Simulation summary

formula; case; theory; remark; log10 γ (reaction probability per gas-phase collision with the surface, no blocking by the layer, 300 °C)
decomposition of adsorbed CH3OH to adsorbed CH3 and adsorbed OH on Ir(111) with 13.6 preadsorbed F atoms per nm²; in-plane cell area 1.03 nm²; harmonic transition-state theory on r2SCAN+rVV10//rev-vdW-DF2; "the same calculation in rev-vdW-DF2 missed its lab check on clean surfaces' barriers; any barrier to entering the layer is left out; only an estimate, as no saddle converged"; 0.0